First-principles data

ScFeO3 [P4mm] was studied in rev-vdW-DF2, where its average volume per atom equals 12.0 Å3/atom.

Al3S2 [R-3m] was studied in r²SCAN, where its average volume per atom equals 17.0 Å3/atom.